Within PBEsol+DMFT, CoF₂O₆S₂ [P-3] is found to have a theoretical band gap of 5.65 eV.
Within SCAN, AgCa₂InSe₄ [I-42m] (remark: doubtful: it includes the strain energy of another functional's geometry) is found to have a formation energy of -1.20 eV per atom.
A neutral Se vacancy (next to 3 Cd and 1 Pb) in PbCd3Se3Te [Pmm2] (32-atom cell) was studied in DD-r2SCANH, where its theoretical widest gap near the Fermi level equals 1.847 eV and its theoretical gap between filled and empty levels equals 1.847 eV.
A neutral In-site vacancy (site 4 of 4) in In₄N₅Sc [Cm] (cell size N_atoms = 30) was studied in PBEsol, where its net spin moment of the cell equals 3 μB and its largest spin moment on one atom equals 0.600 μB.